Computed values

## YZr5Al3 [P63/mcm]
r2SCAN results
remark: metallic, and in good metals electrons carry most of the heat
bulk modulus divided by modulus of rigidity: 1.70
compressional wave velocity: 5.63 km/s
S-wave velocity V_S: 3.24 km/s
average acoustic velocity: 3.59 km/s
Debye temp.: 386 K
amorphous limit of the lattice thermal conductivity: 0.88 W/m·K